{"formula": "2H-AlN", "case": "Y_Al–Zr_Al, charge -1, spin 1, about Cs symmetry, nucleus: Al with 4 N at 1.88 to 1.90 Å, 5.41 Å from the atom with the most spin, mean of 2 alike", "xc": "r²SCAN on HSE06 geometries", "remark": "sensitive to the k-mesh", "e²qQ/h of ²⁷Al [MHz]": 1.69, "Voronoi spin population of the atom [electrons]": 0.003}
{"formula": "α-Al2O3", "sg": "R-3c", "case": "Hf on Al's site next to Zr on Al's site, charge +1, spin 1/2, about C3 symmetry, nucleus: Al with 6 O at 1.81 to 2.01 Å, 3.65 Å from the atom with the most spin, mean of 3 alike", "xc": "r²SCAN on HSE06 geometries", "e²qQ/h of ²⁷Al [MHz]": 2.49, "Voronoi spin population of the atom [electrons]": 0.001}